Calculations on Sn on Hf's site next to interstitial Cu in monoclinic HfO2 (P21/c) (charge +2, spin 1/2, about C1 symmetry, nucleus: Hf with 7 O at 2.05 to 2.21 Å, 2.96 Å from the atom with the most spin) with HSE06 yield a net spin on the atom (in its Voronoi cell) of -0.003 electrons and a net d spin on the atom (in its PAW sphere) of -0.003 electrons.
Calculations on tin replacing gallium in ordered Ga0.875Al0.125As (#216) (ordered-alloy cell, site 4a, As coordination number 4, mean interatomic distance to these As atoms 2.46 Å) with DD-RSH-CAM yield a distance from the Sn atom to its nearest neighbour, As (charge +1) of 2.57 Å and a displacement of the Sn atom from the lattice site (charge +1) of 0.02 Å.
Calculations on an O atom (bonded to 1 In and 2 Ga at 1.82 to 2.10 Å) (the 3rd highest in coupling of 3 such) in amorphous In-Ga-Zn oxide (In:Ga:Zn = 1:2:1) (defect-free, quenched sample 5) with LAK on r2SCAN geometries (remark: such values missed their lab check; a learned potential made the glass) yield a quadrupole coupling C_Q of ¹⁷O of 3.54 MHz.
With HSE06 on r2SCAN geometries, we obtain for a Ga atom (bonded to 5 O; 3.14 Å from the defect) at an O vacancy holding two H (charge 0; as two H on metals; the missing O was bonded to 3 Ga; nearest metals Ga at 1.6 Å, Ga at 2.0 Å, Ga at 2.1 Å, Ga at 3.0 Å and Ga at 3.6 Å) in Ga2O3 (amorphous) (remark: such values missed their lab check; a learned potential made the glass) a quadrupole coupling C_Q of ⁷¹Ga of 19.9 MHz.
Calculations on a substrate-free layer, 1.13 nm thick, parallel to the (111) plane of Pt (platinum) (#225) (5 atomic planes, ordered array of 7.5 N adatoms per nm² on the upper surface, at 300 K, current flow in the [10-1] direction) with PBEsol + non-self-consistent spin-orbit coupling (remark: not checked against measurements) yield a ballistic conductance per width of 15.6 G₀/nm, a ballistic conductance per cross-sectional area of 1.07 ×10¹⁵ S/m², a ratio to the bulk's ballistic conductance per area of 0.608, a ratio to the bulk's conductivity (at the same constant relaxation time) of 0.416 and a ratio to the clean film's ballistic conductance (along the same crystal direction) of 0.684.
With r2SCAN+rVV10, we obtain for SnS2 (P-3m1) (1T polytype, in tension along [2-1-10], other stresses relaxed) (remark: past the first instability in r2SCAN+rVV10) a volume change (at 32.5% tensile strain) of 8.1 % and a volume change (at 35% tensile strain) of 8.3 %.
Calculations on an In atom (bonded to 6 O; 2.71 Å from the defect) at interstitial H (charge -1; as a hydroxyl; nearest metals Ga at 2.4 Å, In at 2.7 Å, Ga at 2.8 Å, Ga at 3.0 Å and Ga at 3.0 Å) in amorphous 3:2:1 indium-gallium-zinc oxide with r2SCAN (remark: not checked against measurements; a learned potential made the glass; metals trap two of the electrons, and in HSE06 such forms are almost never as stable as charge +1; without the cell's charged background, about 0.2 eV higher per unit of positive charge; with the core hole its sign may differ) yield an initial-state In 1s binding-energy shift (relative to its element's mean in the defect-free film) of 0.41 eV and an initial-state In 1s binding-energy shift (relative to the same atom without the defect) of 0.28 eV.
With optB88-vdW//rev-vdW-DF2, we obtain for the reaction Rh(EtCp)(cod)(g) + 9/2 CH3OH(g) → Rh(s) + 15/2 C2H4(g) + 9/2 HCHO(g) (cod: 1,5-cyclooctadiene) (remark: this method missed its lab check, putting depositions too far uphill) an electronic reaction energy of 7.39 eV, a reaction free energy with each gas at 1 bar (200 °C) of 1.20 eV, a reaction free energy with each gas at 1 bar (300 °C) of 0.10 eV and a reaction free energy with each gas at 1 bar (400 °C) of -0.99 eV.
With r2SCAN+rVV10, we obtain for the etch step *RuF4 + *F → RuF5(g) (the Ru is an adatom, and takes F from the terrace) on RuAl(110) at a terrace F density of 1.0 per nm² (lateral cell area of 1.00 nm²) (remark: its electronic state is in doubt; r2SCAN+rVV10's magnetism here may be an artefact; the open-shell product is less sure) a zero-point correction to the reaction energy (to the separated products) of 0.00 eV.
With r2SCAN, we obtain for the complex formed by oxygen at an interstitial site and a substitutional aluminum impurity in Si (silicon) (M_tot = 1 μ_B at q = 0, M_tot = 0 μ_B at q = -1) (remark: one charge is never the lowest (negative U)) a mass-weighted displacement ΔQ between the charge states (0/-1) of 0.95 amu^½ Å and a largest displacement of an atom between the charge states (0/-1) of 0.07 Å.
With r2SCAN molecular dynamics, we obtain for the recoil ejection of MoCl from the surface of Cl/Mo(100) at a coverage of 5.1 atoms/nm² (MoCl with its shared ligands kicked outward normal to the surface, its Mo bonded to 9 surface Mo atoms and its Cl atoms making 1 bonds to surface Mo, Mo 2.12 Å under the uppermost atom, 0.79 nm², 0 K, one run at 8.187 eV recoil) a force pulling the MoCl back (at 15.91 fs) of 3.90 eV/Å, a force pulling the MoCl back (at 33.62 fs) of 3.08 eV/Å, a force pulling the MoCl back (at 53.78 fs) of 2.31 eV/Å, a force pulling the MoCl back (at 76.45 fs) of 1.77 eV/Å, a force pulling the MoCl back (at 105.03 fs) of 1.37 eV/Å and a force pulling the MoCl back (at 135.85 fs) of 1.12 eV/Å.
Calculations on Rh in place of one Al atom in the top plane of the Al-terminated Al3Ti(110) surface with RPBE on rescaled rev-vdW-DF2 geometries (remark: the same calculation in rev-vdW-DF2 missed its lab check on pure metals) yield a substitution energy (Rh taken from solid Rh, Al returned to solid Al) of -0.30 eV and a segregation energy (from the like site 5.4 Å deep, negative if this site is favored) of 0.03 eV.
With LAK ΔSCF on r2SCAN geometries, we obtain for the nearest metal to an H on metal at interstitial H (charge -1) in amorphous In-Ga-Zn oxide (In:Ga:Zn = 1:4:1) (remark: not checked against measurements; a learned potential made the glass; some sites include a lasting rearrangement of the glass; most sites probably have a lower form) a scatter (1σ) of the core-level Ga 2p binding-energy shift (over 21 sites where that is Ga) of 0.27 eV, a scatter (1σ) of the core-level In 3d binding-energy shift (over 6 sites where that is In) of 0.28 eV and a scatter (1σ) of the core-level Zn 2p binding-energy shift (over 5 sites where that is Zn) of 0.34 eV.
Calculations on a single Hf atom adsorbed on Re(0001) with r2SCAN+rVV10 (remark: this method missed its lab check on barriers) yield a hopping diffusion barrier in the easiest direction of 0.288 eV.
Calculations on Co on B's site in BN (F-43m) (charge 0, spin 1, about Cs symmetry, nucleus: N with 3 B at 1.51 to 1.53 Å and 1 Co at 1.79 Å, 1.79 Å from the atom with the most spin) with PBEsol on HSE06 geometries yield an isotropic ¹⁴N hyperfine coupling a of 2.53 MHz, an axial ¹⁴N hyperfine coupling b (A∥ = a + 2b) of 3.32 MHz, a quadrupole coupling eQVzz/h of ¹⁴N of -0.84 MHz and a net spin on the atom (in its Voronoi cell) of 0.121 electrons.
With TASK, we obtain for an O vacancy with added NH near the interface of orthorhombic HfO2(100) on amorphous SiO2 (0.3 Å into the orthorhombic HfO2 from interface 1) (remark: one site in one model; the passivant doesn't stay bonded at the defect; includes a wider rearrangement of the stack; its depth differs with its charge; the same calculation in HSE06 missed its lab check) a transition level above valence band of orthorhombic HfO2 (+4/+3) of 0.00 eV and a transition level above valence band of orthorhombic HfO2 (+3/0) of 0.96 eV.